We ran DFT (PBEsol) on B4Co4FeNi3 in Amm2, orthorhombic (remark: doubtful) and found that its N(E) within ~0.4 eV of EF is 0.889 states/eV per atom, its degree of spin polarisation around EF is -18.55 % and its largest local magnetic moment (spin contribution) is 1.968 μB.
We ran DFT (PBEsol) on ZrN (zirconium nitride) in I4/mmm, tetragonal (biaxially strained by +1.6% in the (001) plane) and found that its N(E) within ~0.4 eV of EF is 0.322 states/eV per atom.
When WSe3 (tungsten triselenide) in P21/m, monoclinic is calculated with rVV10, the N(E) within ~0.4 eV of EF is 0.407 states/eV per atom.
We ran DFT (r2SCAN) on Si substituting for As in Sr5BiAs2 in Fmmm (1 in 8) and found that its N(E) within ~0.4 eV of EF is 0.297 states/eV per atom.
When the (001) facet of AgClCs2 in Cmcm, orthorhombic (4.9-Å-thick slab) is calculated with AM05 (remark: doubtful: it includes the strain energy of another functional's geometry), the surface energy σ is 0.22 J/m^2.
We ran DFT (LDA) on Sc replacing Hf (site 2 of 3) in Al2C2Hf3Ta in P3m1, trigonal (site fraction 1/12) and found that its N(E) within ~0.4 eV of EF is 0.366 states/eV per atom.
When Al3FeSn2Y3 in P-62m, hexagonal is calculated with PET-OMat-S (machine-learned potential), the bulk modulus is 71 GPa.
We ran r2SCAN+rVV10 on Br6Cs2HgSn in R-3, rhombohedral (remark: doubtful) and found that its electron effective mass m* is 0.20 m_0.